With PBEsol+DMFT at 600 K with a fixed double counting, we obtain for η-carbide Nb$_{3}$Cr$_{3}$C a percentage of magnetic-ion-derived states at the poorer edge of the DMFT gap E$_{g}$, reported as 0 if E$_{g}$ is zero or set by a wide band of 0.00 %. With r2SCAN+U, we obtain for Au2ZrTiO5 (P1) a theoretical bandgap energy of 0.00 eV. With r2SCAN+rVV10, we obtain for TiSe$_{2}$ (R$\bar{3}$m, rhombohedral) a formation energy per atom of -1.29 eV per atom. With HSEsol, we obtain for ordered Ba$_{0.5}$Sr$_{0.5}$Hf$_{0.5}$Ti$_{0.5}$O$_{3}$ (F$\bar{4}$3m, cubic) a theoretical bandgap energy of 4.08 eV.